First-principles data

Q: What does ωB97M-V/SMD//B3LYP-D4 give for the aqueous cleavage of the Si-O bond of Si(OH)3-OAl(OH)2(H2O) (a cluster model of a silicate of Al) by water (3 further explicit waters, in pure water, associative path) (remark: this method missed its lab check; the metal has fewer neighbors than in many solids, so may react far more easily than its film; the metal may hold too few waters; forms with a further bridge, which can be much lower, were left out)?
A: The Gibbs energy barrier at 25 °C (largest rise from the reactants or any minimum reached first) is 70.8 kJ/mol and the log10 of the Eyring rate per bond in s⁻¹ (25 °C, in pure water) is 0.4.

Task: estimate the ωB97M-V/SMD//B3LYP-D4 result for Si-C bond cleavage of the Si(OH)₃-CH₂F cluster by the HF₂⁻ anion in aqueous solution (pristine or plasma-exposed low-k film model) (explicit solvation by 3 further H2O, 1 mol dm⁻³ etchant, by an associative mechanism) (remark: this method missed its lab check; B3LYP-D4 and ωB97M-V disagree, so the saddle may be misplaced).
Answer: Gibbs energy barrier at 25 °C (largest rise from the reactants or any minimum reached first) 127.9 kJ/mol, log10 of the Eyring rate per bond in s⁻¹ (25 °C, 1 mol/L of etchant) -9.6 and log10 of the second-order Eyring rate constant per bond in L mol⁻¹ s⁻¹ (25 °C, dilute limit) -9.6

Q: What does DLPNO-CCSD(T)/CBS//B3LYP-D4 plus ωB97M-V/SMD solvation give for the splitting of Si(OH)F₂-OH at its Si-O bond by HF₂⁻ dissolved in water (explicit solvation by 3 further H2O, 1 mol dm⁻³ etchant, by an associative mechanism) (remark: this method missed its lab check)?
A: The Gibbs energy barrier at 25 °C (largest rise from the reactants or any minimum reached first) is 29.3 kJ/mol and the log10 of the Eyring rate per bond in s⁻¹ (25 °C, 1 mol/L of etchant) is 7.7.

Task: estimate the LC-ωPBE-D3(BJ)/SMD//B3LYP-D4 result for HF-mediated Ge–O bond cleavage in Ge(GeH₃)(OH)₂–OGeH₃ in water, a cluster model of germanium's native oxide (explicit solvation by 3 further H2O, 1 mol dm⁻³ etchant, by an associative mechanism) (remark: this method missed its lab check).
Answer: Gibbs energy barrier at 25 °C (largest rise from the reactants or any minimum reached first) 58.1 kJ/mol and log10 of the Eyring rate per bond in s⁻¹ (25 °C, 1 mol/L of etchant) 2.6

Task: estimate the ωB97M-V/C-PCM//B3LYP-D4 result for the wet-etch step in which aqueous F⁻ breaks the Sn-O bond of the SnO₂ cluster model Sn(OH)₃-OSn(OH)₃ (4 added explicit waters, c(etchant) = 1 mol/L, via initial addition of the new group to the metal) (remark: this method missed its lab check; the metal has fewer neighbors than in many solids, so may react far more easily than its film; the metal may hold too few waters; ωB97M-V's barriers on metals are below measured ones; forms with a further bridge, which can be much lower, were left out).
Answer: Gibbs energy barrier at 25 °C (largest rise from the reactants or any minimum reached first) 45.7 kJ/mol and log10 of the Eyring rate per bond in s⁻¹ (25 °C, 1 mol/L of etchant) 4.8

Task: estimate the ωB97M-V/SMD//B3LYP-D4 result for the aqueous oxidation of the Si-Sb bond of Si(OH)3-SbH2 (a cluster model of antimony-doped silicon) by HO2⁻ (extra explicit H2O: 3, etchant: 1 mol/L, reaction type: multistep oxidation) (remark: this method missed its lab check).
Answer: Gibbs energy barrier at 25 °C (largest rise from the reactants or any minimum reached first) 36.2 kJ/mol, log10 of the Eyring rate per bond in s⁻¹ (25 °C, 1 mol/L of etchant) 6.4 and log10 of the second-order Eyring rate constant per bond in L mol⁻¹ s⁻¹ (25 °C, dilute limit) 9.1

Task: estimate the LC-ωPBE-D3(BJ)/SMD//B3LYP-D4 result for wet cleavage of the Si-O bond of Si(CH₂CH₂CF₃)(OH)₂-OSiH₃ by water, no added acid or base (cluster model of a low-k film or silane monolayer) (in pure water, 3 extra waters treated explicitly, associative pathway other than the most favorable one found) (remark: this method missed its lab check).
Answer: Gibbs energy barrier at 25 °C (largest rise from the reactants or any minimum reached first) 104.5 kJ/mol

Q: What does r2SCAN-D4/SMD//B3LYP-D4 give for the Si-O bond-breaking step in wet etching of low-k SiCOH (modeled by the Si(CH₃)(OH)₂-OSiH₃ cluster) by aqueous HF₂⁻ (explicit solvation by 6 further H2O, 1 mol dm⁻³ etchant, by an associative mechanism) (remark: this method missed its lab check)?
A: The Gibbs energy barrier at 25 °C (largest rise from the reactants or any minimum reached first) is 58.2 kJ/mol and the log10 of the Eyring rate per bond in s⁻¹ (25 °C, 1 mol/L of etchant) is 2.6.

Q: What does r2SCAN-D4/SMD//B3LYP-D4 give for the aqueous cleavage of the Hf-O bond of Hf(OH)3-OHf(OH)3 (a cluster model of HfO2) by OH⁻ (6 further explicit waters, etchant at 1 mol/L, hydrolysis) (remark: this method missed its lab check; the metal has fewer neighbors than in many solids, so may react far more easily than its film; the metal may hold too few waters; ωB97M-V's barriers on metals are below measured ones; forms with a further bridge, which can be much lower, were left out)?
A: The Gibbs energy barrier at 25 °C (largest rise from the reactants or any minimum reached first) is 46.4 kJ/mol and the log10 of the Eyring rate per bond in s⁻¹ (25 °C, 1 mol/L of etchant) is 4.7.

Task: estimate the ωB97M-V/C-PCM//B3LYP-D4 result for the aqueous cleavage of the Si-H bond of SiH2(CH3)-H (a cluster model of hydrogen-rich SiC or SiCO) by water (extra explicit H2O: 3, medium: pure water, mechanism: direct with no adduct) (remark: this method missed its lab check).
Answer: Gibbs energy barrier at 25 °C (largest rise from the reactants or any minimum reached first) 145.4 kJ/mol and log10 of the Eyring rate per bond in s⁻¹ (25 °C, in pure water) -12.7

Q: What does PBE0-D3(BJ)/SMD//B3LYP-D4 give for OH⁻-induced splitting of Si(GeH₃)(OH)₂-GeH₃ (SiGe model cluster) at its Si–Ge bond under aqueous conditions (explicit solvation by 4 further H2O, 1 mol dm⁻³ etchant, by an associative mechanism) (remark: this method missed its lab check; ωB97M-V's barriers for Ge and SiGe are far above those from measured etch rates)?
A: The Gibbs energy barrier at 25 °C (largest rise from the reactants or any minimum reached first) is 62.1 kJ/mol and the log10 of the Eyring rate per bond in s⁻¹ (25 °C, 1 mol/L of etchant) is 1.9.

Task: estimate the ωB97M-V/C-PCM//B3LYP-D4 result for the aqueous cleavage of the Si-O bond of Si(OH)2F-OH by two HF (3 further explicit waters, etchant at 1 mol/L, its parts already together, associative path) (remark: this method missed its lab check).
Answer: Gibbs energy barrier at 25 °C (largest rise from the reactants or any minimum reached first) 53.1 kJ/mol and log10 of the Eyring rate per bond in s⁻¹ (25 °C, 1 mol/L of preassociated etchant) 3.5

Task: estimate the ωB97M-V/C-PCM//B3LYP-D4 result for the aqueous cleavage of the Si-Ge bond of Si(GeH3)(SiH3)(OH)-GeH3 (a cluster model of SiGe) by F⁻ (3 further explicit waters, etchant at 1 mol/L, associative path) (remark: this method missed its lab check; ωB97M-V's barriers for Ge and SiGe are far above those from measured etch rates).
Answer: Gibbs energy barrier at 25 °C (largest rise from the reactants or any minimum reached first) 33.5 kJ/mol and log10 of the Eyring rate per bond in s⁻¹ (25 °C, 1 mol/L of etchant) 6.9

Q: What does ωB97M-V/C-PCM//B3LYP-D4 give for the aqueous cleavage of the Si-O bond of SiF3-OSi(OH)3 (a cluster model of SiO2) by HF (no further explicit waters, etchant at 1 mol/L, associative path) (remark: this method missed its lab check)?
A: The Gibbs energy barrier at 25 °C (largest rise from the reactants or any minimum reached first) is 105.2 kJ/mol and the log10 of the Eyring rate per bond in s⁻¹ (25 °C, 1 mol/L of etchant) is -5.6.

Q: What does r2SCAN-D4/SMD//B3LYP-D4 give for Si-N bond breaking by H2O, with assistance from NH₃, in the water-solvated Si(CH₂SiH₃)(OH)₂-NHSiH₃ cluster model of SiCN (3 extra explicit H2O, [etchant] = 1 M, associative alternative to the lowest pathway found) (remark: this method missed its lab check; ωB97M-V's Si-N barriers are far below those from measured etch rates)?
A: The Gibbs energy barrier at 25 °C (largest rise from the reactants or any minimum reached first) is 77.6 kJ/mol.

Q: What does ωB97M-V/C-PCM//B3LYP-D4 give for Al–N bond cleavage in AlF₂(H₂O)-NHAl(OH)₂(H₂O) (a cluster model of AlN) by H₃PO₄ in aqueous solution (3 added explicit waters, c(etchant) = 1 mol/L, via initial addition of the new group to the metal) (remark: this method missed its lab check; rough, as its top isn't a saddle; the metal has fewer neighbors than in many solids, so may react far more easily than its film; the metal may hold too few waters; ωB97M-V's barriers on metals are below measured ones; forms with a further bridge, which can be much lower, were left out)?
A: The Gibbs energy barrier at 25 °C (largest rise from the reactants or any minimum reached first) is 47.5 kJ/mol and the log10 of the Eyring rate per bond in s⁻¹ (25 °C, 1 mol/L of etchant) is 4.5.

Task: estimate the LC-ωPBE-D3(BJ)/SMD//B3LYP-D4 result for the aqueous cleavage of the Ga-N bond of GaCl2(H2O)-NHGa(OH)2(H2O) (a cluster model of GaN) by HF2⁻ (3 further explicit waters, etchant at 1 mol/L, an alternative to the lowest path found, a path on which the metal first binds the new group) (remark: this method missed its lab check; the metal has fewer neighbors than in many solids, so may react far more easily than its film; the metal may hold too few waters; ωB97M-V's barriers on metals are below measured ones; forms with a further bridge, which can be much lower, were left out).
Answer: Gibbs energy barrier at 25 °C (largest rise from the reactants or any minimum reached first) 58.5 kJ/mol

Task: estimate the ωB97M-V/C-PCM//B3LYP-D4 result for the aqueous cleavage of the Si-O bond of SiF-O at a corner of the cage Si4O6, whose other corners bear H (a cluster model of SiO2) by F⁻ (explicit solvation by 3 further H2O, 1 mol dm⁻³ etchant, by an associative mechanism) (remark: this method missed its lab check).
Answer: Gibbs energy barrier at 25 °C (largest rise from the reactants or any minimum reached first) 40.1 kJ/mol and log10 of the Eyring rate per bond in s⁻¹ (25 °C, 1 mol/L of etchant) 5.8

Task: estimate the ωB97M-V/C-PCM//B3LYP-D4 result for the oxidation of the Si–Si bond in the silicon cluster model Si(SiH₃)(OH)₂-SiH₃ by HO₂⁻ in aqueous solution (extra explicit H2O: 4, etchant: 1 mol/L, reaction type: multistep oxidation) (remark: this method missed its lab check).
Answer: Gibbs energy barrier at 25 °C (largest rise from the reactants or any minimum reached first) 28.6 kJ/mol and log10 of the Eyring rate per bond in s⁻¹ (25 °C, 1 mol/L of etchant) 7.8

Q: What does PBE0-D3(BJ)/SMD//B3LYP-D4 give for Ge-Si bond oxidation by H₂O₂ + HF in water (SiGe, cluster model GeH(OH)₂-SiH₃) (microsolvated with 3 more H2O, 1 mol/L etchant, pre-formed etchant complex, alternative route, oxidation in several steps) (remark: this method missed its lab check; ωB97M-V's barriers for Ge and SiGe are far above those from measured etch rates)?
A: The Gibbs energy barrier at 25 °C (largest rise from the reactants or any minimum reached first) is 80.6 kJ/mol.

Task: estimate the PBE0-D3(BJ)/SMD//B3LYP-D4 result for aqueous-phase Si-N cleavage by HF + AcOH in Si(NH₂)₂(OH)-NHSiH₃ (SiN cluster model) (associative alternative to the most favorable pathway found, 1 M etchant as a preformed complex, 3 added explicit waters) (remark: this method missed its lab check; ωB97M-V's Si-N barriers are far below those from measured etch rates).
Answer: Gibbs energy barrier at 25 °C (largest rise from the reactants or any minimum reached first) 52.5 kJ/mol

Q: What does ωB97M-V/SMD//B3LYP-D4 give for the aqueous cleavage of the Zr-O bond of ZrF3-OZr(OH)3 (a cluster model of ZrO2) by H3PO4 (3 further explicit waters, etchant at 1 mol/L, a path on which the metal first binds the new group) (remark: this method missed its lab check; the metal has fewer neighbors than in many solids, so may react far more easily than its film; the metal may hold too few waters; ωB97M-V's barriers on metals are below measured ones; forms with a further bridge, which can be much lower, were left out)?
A: The Gibbs energy barrier at 25 °C (largest rise from the reactants or any minimum reached first) is 43.6 kJ/mol and the log10 of the Eyring rate per bond in s⁻¹ (25 °C, 1 mol/L of etchant) is 5.2.

Q: What does LC-ωPBE-D3(BJ)/SMD//B3LYP-D4 give for the breaking of the Si-N bond by HF₂⁻(aq) in SiN_x modeled as the cluster Si(NH₂)₂(OH)-NHSiH₃ (explicit solvation by 2 further H2O, 1 mol dm⁻³ etchant, by an associative mechanism) (remark: this method missed its lab check; probably overstates the barrier, as another protonated group would leave first; ωB97M-V's Si-N barriers are far below those from measured etch rates)?
A: The Gibbs energy barrier at 25 °C (largest rise from the reactants or any minimum reached first) is 76.8 kJ/mol and the log10 of the Eyring rate per bond in s⁻¹ (25 °C, 1 mol/L of etchant) is -0.7.

Task: estimate the PBE0-D3(BJ)/SMD//B3LYP-D4 result for the aqueous reaction of the HF₂⁻ ion with SnF₃-NHSn(OH)₃ (a model cluster for the oxidised surface of tin nitride) that breaks the Sn–N bond (3 added explicit waters, c(etchant) = 1 mol/L, via initial addition of the new group to the metal) (remark: this method missed its lab check; the metal has fewer neighbors than in many solids, so may react far more easily than its film; the metal may hold too few waters; ωB97M-V's barriers on metals are below measured ones; forms with a further bridge, which can be much lower, were left out).
Answer: Gibbs energy barrier at 25 °C (largest rise from the reactants or any minimum reached first) 117.9 kJ/mol and log10 of the Eyring rate per bond in s⁻¹ (25 °C, 1 mol/L of etchant) -7.9

Task: estimate the ωB97M-V/SMD//B3LYP-D4 result for the aqueous cleavage of the Si-B bond of SiH2(OH)-BH3⁻ (a cluster model of boron-doped silicon) by water (helped by H3PO4) (adduct-free direct pathway, 1 M etchant, 3 added explicit waters) (remark: this method missed its lab check).
Answer: Gibbs energy barrier at 25 °C (largest rise from the reactants or any minimum reached first) 79.8 kJ/mol, log10 of the Eyring rate per bond in s⁻¹ (25 °C, 1 mol/L of etchant) -1.2 and log10 of the second-order Eyring rate constant per bond in L mol⁻¹ s⁻¹ (25 °C, dilute limit) -1.2

Task: estimate the LC-ωPBE-D3(BJ)/SMD//B3LYP-D4 result for cleavage of Si-C in Si(OH)₂F-CH₂SiH₃ by 2 HF (aq), cluster model of SiC or SiCO (associative alternative to the most favorable pathway found, 1 M etchant as a preformed complex, 3 added explicit waters) (remark: this method missed its lab check).
Answer: Gibbs energy barrier at 25 °C (largest rise from the reactants or any minimum reached first) 156.2 kJ/mol

Q: What does PBE0-D3(BJ)/SMD//B3LYP-D4 give for Si–O bond cleavage in Si(OH)₂F-OSi(OH)₃ (a cluster model of SiO₂) by H₃PO₄ in aqueous solution (3 extra explicit H2O, [etchant] = 1 M, associative alternative to the lowest pathway found) (remark: this method missed its lab check)?
A: The Gibbs energy barrier at 25 °C (largest rise from the reactants or any minimum reached first) is 60.3 kJ/mol.

Task: estimate the ωB97M-V/C-PCM//B3LYP-D4 result for the Si-N bond-breaking reaction in wet etching of silicon nitride (modeled as a Si(OH)F₂-NHSiH₃ cluster) by aqueous HF₂⁻ with NH₄⁺ (associative route in 1 M pre-associated etchant with 3 extra explicit solvent waters) (remark: this method missed its lab check; ωB97M-V's Si-N barriers are far below those from measured etch rates).
Answer: Gibbs energy barrier at 25 °C (largest rise from the reactants or any minimum reached first) 30.6 kJ/mol and log10 of the Eyring rate per bond in s⁻¹ (25 °C, 1 mol/L of preassociated etchant) 7.4

Task: estimate the DLPNO-CCSD(T)/CBS//B3LYP-D4 plus ωB97M-V/SMD solvation result for the etch reaction of SiH(OH)₂-SiH₃ with NH₄⁺/F⁻ (silicon cluster model, Si-Si bond breaking, aqueous) (associative route in 1 M pre-associated etchant with 3 extra explicit solvent waters) (remark: this method missed its lab check).
Answer: Gibbs energy barrier at 25 °C (largest rise from the reactants or any minimum reached first) 53.7 kJ/mol and log10 of the Eyring rate per bond in s⁻¹ (25 °C, 1 mol/L of preassociated etchant) 3.4

Q: What does ωB97M-V/C-PCM//B3LYP-D4 give for hydrolytic cleavage of the titanium–oxygen bond of the TiO₂ model compound Ti(OH)₂F-OTi(OH)₃ by H2O in an aqueous medium (hydrolyzed in pure water, 3 more waters included explicitly) (remark: this method missed its lab check; the metal has fewer neighbors than in many solids, so may react far more easily than its film; the metal may hold too few waters; ωB97M-V's barriers on metals are below measured ones; forms with a further bridge, which can be much lower, were left out)?
A: The Gibbs energy barrier at 25 °C (largest rise from the reactants or any minimum reached first) is 59.9 kJ/mol and the log10 of the Eyring rate per bond in s⁻¹ (25 °C, in pure water) is 2.3.

Q: What does ωB97M-V/SMD//B3LYP-D4 give for the aqueous reaction Y(OH)₂(H₂O)-OSi(OH)₃ + H₃PO₄ (Y–O cleavage, Y silicate cluster model) (3 additional explicit waters, etchant concentration 1 mol L⁻¹, via initial coordination of the entering ligand to the metal, not the lowest route located) (remark: this method missed its lab check; the metal has fewer neighbors than in many solids, so may react far more easily than its film; the metal may hold too few waters; ωB97M-V's barriers on metals are below measured ones; forms with a further bridge, which can be much lower, were left out)?
A: The Gibbs energy barrier at 25 °C (largest rise from the reactants or any minimum reached first) is 46.4 kJ/mol.

Task: estimate the r2SCAN-D4/SMD//B3LYP-D4 result for the aqueous oxidation of the Ge-Si bond of GeH(SiH3)(OH)-SiH3 (a cluster model of SiGe) by H2O2 with F⁻ (3 further explicit waters, etchant at 1 mol/L, its parts already together, multistep oxidation) (remark: this method missed its lab check; ωB97M-V's barriers for Ge and SiGe are far above those from measured etch rates).
Answer: Gibbs energy barrier at 25 °C (largest rise from the reactants or any minimum reached first) 57.4 kJ/mol and log10 of the Eyring rate per bond in s⁻¹ (25 °C, 1 mol/L of preassociated etchant) 2.7